Relaxed structures from a DFT study of these cases:
- a regular As-As bond with added NH near the interface of Al2O3 on As-terminated In0.5Ga0.5As(001)
- a regular As-As bond near the interface of Al2O3 on As-terminated In0.5Ga0.5As(001)

They can include metastable forms and reference structures, such as a clean host or a free molecule. Learned potentials proposed many of the starting structures, and made any amorphous part.

A periodic cell (Al58As56Ga24H5In24NO81, charge +1, net moment 1 μB), relaxed in r2SCAN:
249
Lattice="11.849 0 0 0 11.7451 0 -0.5169 -0.4714 31.2563" pbc="T T T"
As 0.919 0.714 0.212
As 4.141 4.702 0.225
As 7.957 2.053 0.258
As 8.103 7.719 0.258
As 10.627 4.804 0.416
H 5.25 5.72 0.446
As 0.649 6.471 0.519
As 3.451 9.327 0.64
As 9.579 9.677 0.66
In 11.787 2.723 1.569
In 5.77 8.7 1.567
Ga 2.626 11.441 1.606
In 5.705 2.912 1.695
Ga 8.506 -0.023 1.768
Ga 2.605 5.691 1.919
Ga 8.982 5.913 1.866
In 11.664 8.579 1.903
As 4.074 1.283 3.021
As 10.065 1.363 3.128
As 7.363 4.394 3.125
As 4.158 7.174 3.201
As 7.222 10.148 3.229
As 1.391 4.087 3.31
As 1.365 10.113 3.31
As 10.098 7.259 3.532
Ga 8.66 2.807 4.584
In 5.613 11.638 4.649
Ga 2.816 2.698 4.689
In 5.685 5.692 4.702
Ga 2.769 8.62 4.682
In 11.557 11.59 4.683
In 11.682 5.611 4.782
Ga 8.609 8.72 4.785
As 1.382 1.271 6.149
As 7.281 1.34 6.084
As 4.132 4.185 6.178
As 9.983 4.203 6.177
As 1.411 7.164 6.17
As 7.243 7.196 6.195
As 4.07 10.14 6.16
As 9.993 10.157 6.214
Ga 8.617 -0.11 7.601
In 5.726 2.749 7.649
In 11.628 2.748 7.612
Ga 2.748 5.684 7.599
Ga 8.63 5.711 7.627
In 11.61 8.622 7.611
In 5.65 8.68 7.647
Ga 2.706 11.567 7.653
As 4.096 1.303 9.118
As 9.998 1.306 9.081
As 7.283 4.243 9.134
As 1.362 4.256 9.07
As 4.058 7.163 9.085
As 10.002 7.169 9.104
As 1.32 10.101 9.115
As 7.264 10.166 9.082
Ga 2.732 2.815 10.532
Ga 2.665 8.591 10.543
Ga 8.605 8.669 10.521
In 5.712 -0.13 10.606
Ga 8.673 2.764 10.564
In 5.646 5.72 10.563
In 11.584 5.664 10.564
In 11.561 11.578 10.568
As 4.077 10.062 11.936
As 1.309 1.387 11.955
As 7.263 7.186 12.002
As 9.93 10.131 12.04
As 7.327 1.348 12.101
As 10.029 4.172 12.077
As 4.066 4.266 12.078
As 1.283 7.14 12.068
Ga 2.707 -0.136 13.246
Ga 8.622 5.677 13.419
In 5.777 2.897 13.543
Ga 2.635 5.678 13.549
In 5.642 8.635 13.461
In 11.449 8.589 13.479
Ga 8.656 -0.145 13.595
In -0.218 2.738 13.616
As 1.269 10.214 14.641
As 4.125 1.255 14.691
As 9.806 7.124 14.976
As 4.017 7.194 14.96
As 7.166 10.142 14.994
As 7.314 4.413 15.103
As 10.075 1.271 15.186
As 1.318 4.229 15.16
Ga 2.729 8.962 16.105
Ga 2.92 2.622 16.286
In 5.503 -0.136 16.414
Ga 8.119 8.362 16.401
Ga 8.687 2.889 16.537
In 11.419 5.748 16.522
In -0.07 11.442 16.512
In 5.568 5.838 16.594
H 5.776 8.393 17.12
As 1.003 7.778 17.449
N 6.438 7.724 17.527
H 8.347 0.248 17.721
As 2.109 0.648 17.734
As 4.632 3.619 17.704
As 7.282 1.329 17.8
As 3.648 10.439 17.871
As 9.972 4.412 18.251
As 9.345 9.076 18.308
As -0.225 9.624 18.489
H 1.729 7.325 18.701
Al 3.075 3.971 19.419
Al 6.452 7.923 19.421
O 9.765 -0.18 19.687
O 1.455 4.663 19.743
O 6.977 6.19 19.816
O 0.1 1.974 19.922
Al -0.115 3.759 19.858
O 6.793 9.582 19.948
Al 8.747 5.786 19.972
Al 1.658 1.057 20.096
Al 7.53 1.676 20.243
Al 8.482 10.489 20.208
O 9.508 7.286 20.293
O 4.652 0.338 20.369
O 2.846 2.45 20.449
Al 10.479 1.101 20.494
O 9.179 2.343 20.519
O 3.869 5.163 20.544
O 6.141 2.743 20.726
Al 5.772 10.841 20.735
Al 4.536 1.946 20.812
Al 5.5 5.845 20.837
O 5.214 7.599 20.796
O 7.323 0.035 20.902
Al 2.155 5.839 21.035
O 1.282 -0.089 21.323
O 2.627 7.516 21.392
O 11.179 3.875 21.575
O 8.708 4.943 21.571
O 0.418 6.395 21.628
Al 10.034 8.191 21.653
O 9.205 9.806 21.739
O -0.183 8.93 21.894
Al 9.364 3.342 22.006
Al 4.086 8.383 21.986
O 4.822 10.043 22.056
O 10.579 0.774 22.256
O 6.249 5.191 22.335
Al 6.205 3.372 22.447
Al 1.143 7.851 22.406
Al 0.769 10.419 22.391
O 4.393 2.704 22.491
O 2.019 4.776 22.507
O 7.825 2.568 22.635
Al 0.206 4.994 22.637
Al 2.763 3.282 22.935
Al 7.962 5.915 22.902
O 9.333 7.148 22.973
O 2.079 9.4 23.011
Al 9.774 10.829 23.09
Al 11.448 1.856 23.362
O 1.285 2.443 23.373
Al 4.851 10.992 23.608
O 5.939 0.783 23.695
O 10.141 3.028 23.669
O 4.165 7.72 23.682
O 11.453 10.746 23.776
O 8.548 0.017 23.955
Al 7.542 1.463 23.979
O 3.598 0.525 24.15
O 1.286 7.336 24.111
O 7.13 7.083 24.192
O 6.118 3.203 24.284
O -0.359 5.182 24.332
O 8.334 4.865 24.375
O 6.209 10.062 24.392
Al 4.701 1.95 24.458
O 9.119 9.434 24.461
Al 8.86 7.719 24.595
Al 2.658 8.575 24.578
O 3.283 3.317 24.689
Al 5.447 7.204 24.773
Al 9.986 4.318 24.907
O 3.839 9.968 24.866
O -0.031 1.386 25.044
Al 7.815 10.458 24.955
Al 6.717 4.631 25.128
Al 1.525 2.357 25.284
O 5.166 5.508 25.294
Al 0.848 6.12 25.329
Al -0.122 -0.325 25.382
Al 3.072 -0.309 25.692
O 7.943 1.653 25.778
Al 3.664 4.641 25.864
O 9.614 6.969 25.943
O 1.391 10.722 25.904
O 2.498 5.888 25.953
Al 5.408 9.863 26.008
O 2.502 1.282 26.317
O 5.002 1.959 26.269
O 0.998 3.653 26.295
O 5.392 8.102 26.313
O 2.306 8.432 26.335
O 9.889 3.458 26.445
O 10.332 0 26.477
Al 9.583 1.654 26.582
O 7.21 10.254 26.597
Al 6.618 2.303 26.775
O 6.859 4.07 26.763
O 0.331 6.722 26.914
O 4.478 11.106 26.895
Al 10.607 7.55 27.253
O 11.189 9.244 27.264
Al 1.183 9.544 27.336
O 3.57 3.849 27.481
Al 2.18 6.973 27.495
Al 3.551 2.029 27.562
Al 1.135 3.643 28.026
Al 5.248 7.61 28.046
Al 10.677 10.816 27.999
O 3.878 6.51 28.247
Al 9.73 3.69 28.304
Al 7.761 9.999 28.268
O 9.43 1.91 28.356
O 6.955 2.002 28.44
Al 6.794 4.831 28.359
O 6.631 6.568 28.417
O 8.472 8.439 28.362
O 0.524 11.126 28.356
O 1.907 2.125 28.651
O -0.467 4.089 28.717
O 1.715 5.291 28.72
O 1.807 8.437 28.667
Al 4.802 11.2 28.664
O 8.503 4.896 28.763
O 10.377 6.74 28.841
O 4.741 9.141 28.796
O 9.111 11.094 28.753
O 4.51 1.323 28.913
Al 3.662 4.884 29.005
O 6.602 11.144 29.015
Al 8.478 6.838 29.102
Al 8.054 0.783 29.221
O 5.473 4.084 29.245
O 3.023 11.029 29.201
Al 1.595 0.446 29.361
Al -0.055 5.725 29.366
Al 3.093 9.263 29.594
Al 5.724 2.338 29.715
H 9.494 9.422 30.492

A periodic cell (Al58As56Ga24H5In24NO81, charge +2), relaxed in HSE06:
249
Lattice="11.849 0 0 0 11.7451 0 -0.5169 -0.4714 31.2563" pbc="T T T"
As 0.926 0.71 0.211
As 4.151 4.7 0.213
As 7.963 2.054 0.26
As 8.11 7.724 0.264
As 10.629 4.784 0.4
H 5.253 5.723 0.44
As 0.633 6.455 0.505
As 3.451 9.307 0.633
As 9.582 9.668 0.668
In 11.791 2.714 1.569
In 5.774 8.7 1.564
Ga 2.635 11.43 1.601
In 5.7 2.9 1.692
Ga 8.509 11.714 1.773
Ga 2.603 5.685 1.902
Ga 8.986 5.895 1.855
In 11.666 8.563 1.897
As 4.082 1.268 3.026
As 10.074 1.352 3.13
As 7.36 4.376 3.12
As 4.165 7.164 3.189
As 7.226 10.134 3.234
As 1.389 4.083 3.306
As 1.366 10.096 3.302
As 10.106 7.24 3.525
Ga 8.662 2.792 4.586
Ga 2.815 2.684 4.69
In 5.685 5.679 4.694
Ga 2.773 8.603 4.678
In 5.619 11.622 4.653
In 11.562 11.569 4.68
In 11.685 5.6 4.783
Ga 8.616 8.698 4.79
As 7.284 1.322 6.095
As 1.381 1.249 6.155
As 4.142 4.169 6.183
As 9.993 4.186 6.183
As 1.414 7.146 6.178
As 7.244 7.171 6.201
As 4.08 10.12 6.165
As 10.009 10.136 6.225
In 11.63 2.725 7.614
Ga 2.755 5.663 7.607
Ga 8.637 5.688 7.636
In 11.626 8.604 7.624
In 5.656 8.656 7.648
Ga 8.623 11.613 7.608
In 5.731 2.732 7.656
Ga 2.714 11.545 7.659
As 4.111 1.276 9.133
As 10.01 1.283 9.099
As 1.362 4.228 9.081
As 4.074 7.141 9.104
As 10.015 7.149 9.118
As 1.34 10.073 9.144
As 7.265 10.14 9.095
As 7.289 4.216 9.158
Ga 2.737 2.785 10.538
Ga 8.614 8.646 10.53
Ga 8.678 2.73 10.588
In 11.59 5.637 10.568
In 5.659 5.699 10.578
Ga 2.693 8.566 10.578
In 5.716 11.582 10.62
In 11.57 11.55 10.576
As 1.317 1.35 11.974
As 7.274 7.168 12.027
As 4.121 10.025 12.002
As 7.332 1.297 12.139
As 4.079 4.237 12.088
As 10.041 4.151 12.103
As 1.282 7.108 12.09
As 9.939 10.108 12.065
Ga 2.714 -0.17 13.271
Ga 8.623 5.655 13.438
In 5.775 2.859 13.544
In 5.717 8.62 13.539
In 11.452 8.561 13.488
Ga 8.678 -0.183 13.642
In -0.208 2.704 13.62
Ga 2.649 5.647 13.551
As 4.142 1.214 14.716
As 1.26 10.174 14.675
As 9.827 7.089 15.026
As 4.032 7.172 14.971
As 7.296 4.392 15.109
As 10.085 1.257 15.222
As 1.34 4.18 15.165
As 7.266 10.081 15.155
Ga 2.748 8.935 16.119
Ga 2.918 2.567 16.305
In 5.508 -0.173 16.437
Ga 8.66 2.876 16.536
In 11.461 5.693 16.509
Ga 8.14 8.198 16.543
In -0.086 11.4 16.531
In 5.527 5.776 16.594
H 5.801 8.34 17.089
As 1.051 7.709 17.468
N 6.421 7.674 17.557
H 8.342 0.258 17.735
As 4.635 3.566 17.733
As 2.092 0.584 17.756
As 7.262 1.324 17.814
As 3.652 10.408 17.894
As 9.967 4.428 18.256
As 9.489 8.805 18.639
As -0.125 9.536 18.558
H 1.808 7.24 18.694
Al 3.064 3.977 19.421
Al 6.361 7.968 19.431
O 9.737 -0.162 19.637
O 1.444 4.668 19.738
O 0.083 1.973 19.907
Al -0.12 3.758 19.863
Al 8.731 5.811 19.932
O 6.989 6.283 19.871
O 6.796 9.612 19.925
Al 1.644 1.06 20.104
O 9.521 7.438 20.102
Al 8.471 10.535 20.224
O 4.651 0.363 20.349
Al 7.516 1.696 20.252
O 2.829 2.453 20.435
Al 10.456 1.106 20.476
O 9.168 2.36 20.515
O 3.858 5.189 20.527
O 6.133 2.758 20.72
Al 5.758 10.866 20.729
Al 4.525 1.968 20.793
Al 5.473 5.886 20.85
O 5.158 7.636 20.789
O 7.311 0.053 20.911
Al 2.137 5.85 21.02
O 1.269 -0.077 21.333
O 2.596 7.523 21.375
O 8.744 5.011 21.536
O 11.179 3.879 21.572
O 0.386 6.398 21.624
Al 10.033 8.259 21.638
O 9.212 9.851 21.731
O -0.188 8.939 21.89
Al 9.362 3.374 21.992
Al 4.023 8.431 21.995
O 4.809 10.071 22.047
O 10.573 0.784 22.239
O 6.25 5.202 22.311
Al 6.184 3.381 22.439
Al 1.131 7.848 22.402
Al 0.77 10.429 22.398
O 4.381 2.736 22.466
O 2.02 4.804 22.494
O 7.819 2.611 22.621
Al 0.212 4.99 22.642
Al 2.764 3.313 22.937
Al 7.931 5.927 22.884
O 9.274 7.203 22.871
O 2.091 9.396 22.979
Al 9.769 10.866 23.103
Al 11.448 1.876 23.338
O 1.275 2.495 23.356
Al 4.844 11.019 23.604
O 5.932 0.816 23.677
O 10.136 3.046 23.651
O 4.151 7.737 23.671
O 11.45 10.756 23.773
O 8.537 0.057 23.951
Al 7.529 1.506 23.976
O 3.599 0.544 24.145
O 1.273 7.357 24.103
O 7.12 7.102 24.16
O 6.117 3.22 24.271
O -0.367 5.199 24.324
O 8.332 4.893 24.353
O 9.094 9.469 24.409
O 6.196 10.094 24.383
Al 4.695 1.966 24.466
Al 8.844 7.754 24.542
Al 2.651 8.587 24.578
O 3.287 3.338 24.678
Al 5.437 7.221 24.759
Al 9.983 4.324 24.898
O 3.829 9.986 24.852
Al 7.799 10.493 24.939
O -0.008 1.392 25.002
Al 6.712 4.646 25.121
Al 1.525 2.374 25.272
O 5.161 5.523 25.272
Al 0.836 6.145 25.328
Al -0.115 -0.303 25.379
Al 3.072 -0.292 25.688
O 7.927 1.678 25.775
Al 3.653 4.661 25.862
O 2.486 5.907 25.939
O 9.63 7.032 25.877
O 1.393 10.737 25.895
Al 5.403 9.877 25.999
O 2.505 1.301 26.303
O 4.998 1.984 26.265
O 0.999 3.665 26.282
O 5.388 8.116 26.296
O 2.291 8.445 26.323
O 9.877 3.472 26.436
O 10.344 0.045 26.47
Al 9.558 1.678 26.591
O 7.209 10.261 26.576
Al 6.608 2.328 26.781
O 6.852 4.094 26.755
O 0.318 6.748 26.907
O 4.477 11.121 26.88
Al 10.588 7.583 27.232
O 11.183 9.274 27.248
Al 1.176 9.561 27.331
O 3.559 3.867 27.472
Al 2.171 6.991 27.489
Al 3.54 2.047 27.559
Al 1.138 3.661 28.012
Al 5.24 7.624 28.034
Al 10.681 10.845 27.989
O 3.872 6.524 28.231
Al 7.765 10.012 28.248
Al 9.724 3.709 28.312
O 8.477 8.452 28.339
O 0.528 11.141 28.346
O 9.417 1.933 28.355
O 6.949 2.02 28.439
Al 6.789 4.853 28.356
O 6.624 6.589 28.411
O 1.906 2.138 28.638
Al 4.801 11.214 28.649
O -0.467 4.107 28.695
O 1.71 5.311 28.704
O 1.809 8.457 28.653
O 9.108 11.113 28.731
O 8.495 4.918 28.752
O 10.367 6.755 28.812
O 4.739 9.156 28.777
O 4.508 1.337 28.9
Al 3.657 4.9 28.996
O 6.603 11.155 28.992
Al 8.474 6.86 29.099
Al 8.039 0.791 29.218
O 5.469 4.1 29.232
O 3.03 11.043 29.196
Al -0.064 5.744 29.341
Al 1.6 0.457 29.359
Al 3.097 9.277 29.586
Al 5.715 2.355 29.711
H 9.484 9.432 30.5

A periodic cell (Al58As56Ga24H5In24NO81, charge +2), relaxed in HSE06:
249
Lattice="11.849 0 0 0 11.7451 0 -0.5169 -0.4714 31.2563" pbc="T T T"
As 0.909 0.694 0.229
As 4.143 4.691 0.216
As 7.971 2.065 0.277
As 8.111 7.72 0.277
As 10.627 4.775 0.398
H 5.246 5.713 0.445
As 0.632 6.446 0.51
As 3.446 9.291 0.636
As 9.59 9.662 0.664
In 5.779 8.693 1.548
In 11.789 2.709 1.566
Ga 2.636 11.418 1.596
In 5.704 2.887 1.681
Ga 8.516 11.71 1.76
Ga 2.604 5.676 1.902
Ga 8.989 5.883 1.853
In 11.676 8.557 1.886
As 4.096 1.25 3.005
As 10.082 1.339 3.12
As 7.368 4.359 3.106
As 4.177 7.152 3.173
As 7.237 10.123 3.213
As 1.4 4.067 3.295
As 1.379 10.079 3.294
As 10.126 7.226 3.509
Ga 8.673 2.776 4.569
In 5.637 11.61 4.631
Ga 2.833 2.663 4.66
In 5.697 5.663 4.668
Ga 2.79 8.587 4.661
In 11.574 11.553 4.656
In 11.701 5.586 4.767
Ga 8.634 8.684 4.755
As 1.408 1.223 6.116
As 7.304 1.301 6.075
As 4.166 4.141 6.146
As 4.108 10.099 6.138
As 10.015 4.164 6.158
As 1.438 7.123 6.157
As 7.282 7.141 6.154
As 10.025 10.115 6.19
In 5.752 2.713 7.626
In 11.664 2.698 7.568
Ga 2.788 5.633 7.567
Ga 8.66 5.662 7.603
In 5.71 8.633 7.587
In 11.637 8.581 7.582
Ga 2.738 11.524 7.62
Ga 8.653 11.591 7.578
As 1.399 4.191 9.033
As 4.157 7.096 9.024
As 4.136 1.251 9.094
As 10.053 1.256 9.055
As 7.323 4.183 9.124
As 10.033 7.125 9.081
As 1.36 10.049 9.084
As 7.312 10.099 9.052
Ga 2.764 8.53 10.439
Ga 8.72 2.694 10.542
Ga 2.766 2.757 10.503
In 11.608 5.593 10.497
Ga 8.653 8.622 10.511
In 5.747 11.535 10.549
In 11.609 11.53 10.538
In 5.711 5.669 10.551
As 1.349 1.328 11.947
As 1.417 7.036 11.906
As 4.111 10.006 11.896
As 7.295 7.161 12.02
As 10.014 10.059 12.037
As 7.394 1.203 12.063
As 10.065 4.129 12.053
As 4.14 4.186 12.05
Ga 2.773 -0.185 13.229
In -0.133 8.551 13.293
Ga 8.671 5.657 13.404
In 5.833 2.742 13.451
Ga 2.676 5.6 13.477
In 5.653 8.613 13.456
In -0.208 2.67 13.577
Ga 8.742 11.508 13.617
As 1.336 10.186 14.644
As 4.219 1.142 14.701
As 10.248 6.98 14.767
As 3.959 7.18 14.926
As 7.378 4.266 14.996
As 1.419 4.077 15.105
As 7.191 10.003 15.099
As 10.098 1.239 15.205
In 5.386 5.452 16.234
Ga 2.733 8.953 16.18
Ga 2.919 2.438 16.276
In 5.539 -0.23 16.488
In -0.19 5.614 16.502
In -0.115 11.331 16.488
Ga 8.694 2.853 16.57
As 7.154 7.835 16.564
Ga 9.478 8.363 16.587
As 0.942 7.8 17.492
As 2.034 0.528 17.737
As 4.585 3.472 17.723
H 8.386 0.275 17.832
As 7.284 1.318 17.864
H 5.284 8.128 17.926
As 3.654 10.418 17.944
N 6.281 8.193 18.095
As 11.014 9.356 18.149
As 9.982 4.521 18.253
H 1.495 7.549 18.879
Al 3.027 3.998 19.402
O 9.683 -0.222 19.733
O 1.422 4.691 19.738
O 6.861 6.025 19.759
Al 6.846 7.978 19.849
O 0.039 1.988 19.897
Al -0.147 3.78 19.879
Al 8.606 5.808 19.964
Al 1.598 1.067 20.077
O 6.95 9.738 20.207
Al 7.477 1.819 20.31
O 8.76 7.59 20.332
O 4.625 0.39 20.372
O 2.796 2.46 20.403
Al 10.44 1.095 20.506
O 9.17 2.384 20.525
O 3.833 5.223 20.493
Al 8.388 10.742 20.528
O 6.064 2.849 20.722
Al 4.482 1.999 20.805
Al 5.473 5.845 20.836
Al 5.741 10.932 20.825
Al 2.145 5.882 21.026
O 5.415 7.614 21.038
O 7.234 0.24 21.082
O 1.162 -0.098 21.267
O 2.645 7.558 21.405
O 11.175 3.897 21.599
O 8.737 5.027 21.576
O 0.405 6.42 21.587
Al 9.846 8.294 21.637
O -0.295 8.922 21.838
O 9.162 9.921 21.877
Al 9.35 3.393 22.016
Al 4.128 8.387 22.036
O 4.766 10.094 22.088
O 10.553 0.814 22.277
O 6.231 5.209 22.356
Al 1.094 7.888 22.383
Al 0.654 10.436 22.37
O 4.342 2.752 22.483
Al 6.145 3.411 22.465
O 2.016 4.83 22.5
O 7.778 2.622 22.608
Al 0.208 5.037 22.642
Al 7.91 5.951 22.919
Al 2.741 3.344 22.972
O 9.263 7.221 22.956
O 1.954 9.436 23.017
Al 9.732 10.857 23.258
Al 11.423 1.918 23.358
O 1.256 2.52 23.377
Al 4.789 11.033 23.648
O 5.889 0.823 23.72
O 10.095 3.065 23.677
O 4.113 7.765 23.727
O 11.416 10.758 23.819
O 8.482 0.078 24.015
Al 7.482 1.537 23.995
O 1.242 7.343 24.081
O 3.553 0.569 24.175
O 7.089 7.115 24.217
O 6.1 3.22 24.295
O -0.387 5.212 24.327
O 8.305 4.905 24.38
O 6.142 10.102 24.424
Al 4.661 1.978 24.501
O 9.046 9.493 24.517
Al 8.809 7.767 24.609
Al 2.584 8.613 24.572
O 3.267 3.357 24.706
Al 5.401 7.231 24.799
Al 9.959 4.353 24.918
O 3.769 10.008 24.877
O -0.032 1.417 25.018
Al 7.73 10.518 25.001
Al 6.685 4.664 25.137
Al 1.5 2.396 25.292
O 5.13 5.53 25.296
Al 0.814 6.16 25.334
Al -0.133 -0.27 25.41
Al 3.028 -0.268 25.718
O 7.895 1.709 25.799
Al 3.626 4.678 25.89
O 9.594 7.02 25.93
O 1.361 10.767 25.937
O 2.462 5.926 25.955
Al 5.34 9.885 26.037
O 2.472 1.328 26.33
O 4.967 2.003 26.297
O 0.976 3.69 26.297
O 5.343 8.127 26.33
O 2.226 8.458 26.32
O 10.318 0.069 26.489
O 9.856 3.493 26.454
Al 9.527 1.703 26.608
O 7.137 10.281 26.629
Al 6.578 2.353 26.805
O 6.824 4.116 26.773
O 0.292 6.751 26.919
O 4.427 11.143 26.909
Al 10.573 7.588 27.257
O 11.147 9.285 27.269
Al 1.138 9.575 27.348
O 3.525 3.882 27.498
Al 2.143 7.008 27.495
Al 3.51 2.063 27.588
Al 1.116 3.677 28.028
Al 10.643 10.858 28.005
Al 5.214 7.638 28.064
Al 9.701 3.729 28.327
O 3.843 6.542 28.251
Al 7.717 10.03 28.291
O 9.388 1.954 28.372
Al 6.766 4.872 28.373
O 6.598 6.606 28.436
O 8.435 8.475 28.376
O 0.488 11.153 28.371
O 6.92 2.039 28.462
O 1.873 2.152 28.662
O 11.36 4.124 28.705
O 1.687 5.326 28.722
O 1.786 8.474 28.66
O 9.07 11.132 28.744
Al 4.769 11.239 28.678
O 8.473 4.938 28.769
O 10.347 6.776 28.84
O 4.715 9.177 28.794
O 4.478 1.357 28.93
Al 3.627 4.92 29.016
O 6.566 11.181 29.038
Al 8.451 6.876 29.116
Al 8.015 0.815 29.235
O 5.446 4.12 29.247
O 2.999 11.058 29.221
Al 1.566 0.468 29.377
Al -0.083 5.757 29.354
Al 3.071 9.291 29.597
Al 5.688 2.378 29.734
H 9.493 9.41 30.493
